rev-vdW-DF2 run on SiCl2OCH(CH2N(CH3)2)(CH3) adsorbed on Ni-terminated δ-Ni2Si(100) (axes b < a < c) finished: sum of net atomic Bader charges over the adsorbate = -0.02 e, work function change upon adsorption at one adsorbate per 1.57 nm² = -0.44 eV, highest adsorbate normal-mode frequency (harmonic approximation) = 3116 cm^-1